Q: What does r2SCAN give for Lu₂ZrTaN₄ in No. 10 (with the lattice vectors of Sc₂ZrTaN₄)?
A: The density of electronic states g(E) within roughly 0.2 eV on either side of the Fermi level is 0.258 states/eV per atom.

Q: What does PBEsol+SOC give for CuPtO₃ in No. 65?
A: The density of electronic states g(E) within roughly 0.2 eV on either side of the Fermi level is 0.508 states/eV per atom.

Q: What does r2SCAN+rVV10 give for TaCoIr in No. 194?
A: The density of electronic states g(E) within roughly 0.2 eV on either side of the Fermi level is 0.670 states/eV per atom.

Task: estimate the PBEsol+SOC result for MnAl in P4/mmm (-1.5% uniaxial strain along [110]).
Answer: density of electronic states g(E) within roughly 0.2 eV on either side of the Fermi level 0.538 states/eV per atom, maximum atom-resolved spin moment 2.257 Bohr magnetons and maximum absolute site-resolved orbital moment m_orb 0.028 Bohr magnetons
In experiments on unstrained MnAl (τ, P4/mmm), the ordered moment is 1.94 μB (for Mn).

Task: estimate the OFR2 result for TlInSe in C2/m.
Answer: density of electronic states g(E) within roughly 0.2 eV on either side of the Fermi level 0.168 states/eV per atom

Q: What does PBEsol give for PdPt2NiGe2 in P3m1 (at 1.5 GPa)?
A: The density of electronic states g(E) within roughly 0.2 eV on either side of the Fermi level is 0.397 states/eV per atom.

Task: estimate the r2SCAN+rVV10 result for ZrPt7 in Fm-3m.
Answer: density of electronic states g(E) within roughly 0.2 eV on either side of the Fermi level 0.967 states/eV per atom

Q: What does revTPSS give for YRu3AlSn in P-6m2 (remark: doubtful)?
A: The density of electronic states g(E) within roughly 0.2 eV on either side of the Fermi level is 1.217 states/eV per atom.

Q: What does HSE06 give for Ti2TaC in P63/mmc (at 20 GPa)?
A: The density of electronic states g(E) within roughly 0.2 eV on either side of the Fermi level is 0.589 states/eV per atom.

Q: What does r2SCAN give for NiAs-type MoN ([11-20], [1-100] shear strain component = +3.6%)?
A: The density of electronic states g(E) within roughly 0.2 eV on either side of the Fermi level is 0.461 states/eV per atom, the mean Fermi speed is 7.036 10⁵ m/s, the energy difference ΔE with respect to the unstrained lattice is 7.243 meV/atom and the shear stress is 6.671 GPa.

Q: What does HSE06 give for Fe5Co2Ni in R3m?
A: The density of electronic states g(E) within roughly 0.2 eV on either side of the Fermi level is 0.270 states/eV per atom, the spin polarisation in the vicinity of the Fermi level is -16.17 % and the maximum atom-resolved spin moment is 3.265 Bohr magnetons.

Task: estimate the r2SCAN result for β-MoB2 in R-3m.
Answer: density of electronic states g(E) within roughly 0.2 eV on either side of the Fermi level 0.298 states/eV per atom

Q: What does rev-vdW-DF2 give for CrRu2 in C2/m?
A: The density of electronic states g(E) within roughly 0.2 eV on either side of the Fermi level is 1.047 states/eV per atom.

Q: What does LAK give for MgPd₄Ag₄ in No. 139 ((110) in-plane biaxial strain of +3%)?
A: The density of electronic states g(E) within roughly 0.2 eV on either side of the Fermi level is 0.292 states/eV per atom.

Q: What does PBEsol give for ZrSi in No. 65 (with the lattice vectors of TiSi)?
A: The density of electronic states g(E) within roughly 0.2 eV on either side of the Fermi level is 0.328 states/eV per atom, the mean Fermi speed is 7.826 10⁵ m/s, the modulus of rigidity (Hill average) is 106.6 GPa, the Young's modulus (Voigt–Reuss–Hill average) is 282.2 GPa, the Poisson's ratio from the Hill-averaged bulk and shear moduli is 0.324 and the polycrystalline longitudinal sound velocity is 7.652 km/s.

Q: What does PBEsol give for TiRuCoCu in No. 47?
A: The density of electronic states g(E) within roughly 0.2 eV on either side of the Fermi level is 0.857 states/eV per atom, the mean Fermi speed is 3.025 10⁵ m/s, the spin polarisation in the vicinity of the Fermi level is -33.36 %, the maximum atom-resolved spin moment is 1.048 Bohr magnetons, the spin-orbit-induced magnetic anisotropy energy (positive for an easy axis) is 0.001 meV/atom and the Ku is 0.018 MJ/m³.

Task: estimate the r2SCAN result for Zr₂InN in No. 160 (with the lattice vectors of Ti₂InN).
Answer: density of electronic states g(E) within roughly 0.2 eV on either side of the Fermi level 0.383 states/eV per atom and mean Fermi speed 4.311 10⁵ m/s

Task: estimate the LDA result for ScPTe in No. 129.
Answer: density of electronic states g(E) within roughly 0.2 eV on either side of the Fermi level 0.382 states/eV per atom

Task: estimate the HSE06 result for Pt₂ZnGa₂ in No. 164.
Answer: density of electronic states g(E) within roughly 0.2 eV on either side of the Fermi level 0.246 states/eV per atom, modulus of rigidity (Hill average) 51.11 GPa, Young's modulus (Voigt–Reuss–Hill average) 137.6 GPa, second-order elastic constant C11 208.8 GPa, second-order elastic constant C12 96.15 GPa and second-order elastic constant C13 117.6 GPa

Task: estimate the LDA result for MnPtNiIn in No. 216 (external pressure of 4 GPa).
Answer: density of electronic states g(E) within roughly 0.2 eV on either side of the Fermi level 0.601 states/eV per atom, mean Fermi speed 5.136 10⁵ m/s, spin polarisation in the vicinity of the Fermi level -27.94 % and maximum atom-resolved spin moment 3.427 Bohr magnetons

Task: estimate the PBEsol result for WCo₂Zn in No. 123.
Answer: density of electronic states g(E) within roughly 0.2 eV on either side of the Fermi level 0.702 states/eV per atom, mean Fermi speed 4.102 10⁵ m/s, modulus of rigidity (Hill average) 111.9 GPa, Young's modulus (Voigt–Reuss–Hill average) 289.6 GPa, second-order elastic constant C11 405.3 GPa and second-order elastic constant C12 139.1 GPa

Q: What does r2SCAN give for WTa in No. 67?
A: The density of electronic states g(E) within roughly 0.2 eV on either side of the Fermi level is 0.675 states/eV per atom and the mean Fermi speed is 5.889 10⁵ m/s.

Q: What does r2SCAN give for Fe₂CoCuB₄ in No. 44 (uniaxial strain ε = -2.4% along [100])?
A: The density of electronic states g(E) within roughly 0.2 eV on either side of the Fermi level is 0.424 states/eV per atom, the spin polarisation in the vicinity of the Fermi level is -24.93 % and the maximum atom-resolved spin moment is 1.215 Bohr magnetons.

Q: What does AM05 give for Hf2NiSi2 in C2/m (+2.4% biaxial strain in the (001) plane, other dimensions held)?
A: The density of electronic states g(E) within roughly 0.2 eV on either side of the Fermi level is 0.535 states/eV per atom.

Task: estimate the PBEsol+SOC result for AuAl in No. 65.
Answer: density of electronic states g(E) within roughly 0.2 eV on either side of the Fermi level 0.213 states/eV per atom and mean Fermi speed 12.25 10⁵ m/s

Task: estimate the PBEsol result for ZrTa2C3 in I4/mmm.
Answer: density of electronic states g(E) within roughly 0.2 eV on either side of the Fermi level 0.298 states/eV per atom

Q: What does r2SCAN give for Ni₃Cu₅ in No. 99?
A: The density of electronic states g(E) within roughly 0.2 eV on either side of the Fermi level is 0.826 states/eV per atom.

Q: What does r2SCAN+D3(BJ)+SOC give for Sr₃C in No. 67 (external pressure of 0.5 GPa)?
A: The density of electronic states g(E) within roughly 0.2 eV on either side of the Fermi level is 0.999 states/eV per atom.

Task: estimate the HSE06 result for Sc₃HfN₄ in No. 65 (uniaxial strain ε = -3% along [001]).
Answer: density of electronic states g(E) within roughly 0.2 eV on either side of the Fermi level 0.111 states/eV per atom

Q: What does LDA give for LuScSi in No. 139?
A: The density of electronic states g(E) within roughly 0.2 eV on either side of the Fermi level is 1.230 states/eV per atom.

Task: estimate the PBEsol result for CoPt₂Cu₃ in No. 47.
Answer: density of electronic states g(E) within roughly 0.2 eV on either side of the Fermi level 0.722 states/eV per atom, spin polarisation in the vicinity of the Fermi level -47.22 %, modulus of rigidity (Hill average) 79.89 GPa, Young's modulus (Voigt–Reuss–Hill average) 212.9 GPa, maximum atom-resolved spin moment 1.852 Bohr magnetons and atomic orbital magnetic moment (most magnetic element) 0.023 Bohr magnetons

Q: What does LAK give for β-Cr₂N in No. 162 (uniaxial strain ε = +2% along [1-100])?
A: The density of electronic states g(E) within roughly 0.2 eV on either side of the Fermi level is 0.953 states/eV per atom.